W diffusion along the Σ17 (530)[001] symmetric tilt grain boundary in bcc Mo by PBEsol (remark: the same calculation in r2SCAN missed its lab check) → energy change on segregation from the lowest-energy site in bulk Mo (negative if energetically favourable) 0.01 eV
W diffusion along the coincidence-site-lattice interface between Mo(110) and Ti-terminated TiN(111), 14:13 lattice match, 0.8° rotation, strains of 0.2% and -2.7% in TiN by RPBE (remark: the same calculation in r2SCAN missed its lab check; an idealized interface) → energy change on segregation from the lowest-energy site in bulk Mo (negative if energetically favourable) 0.01 eV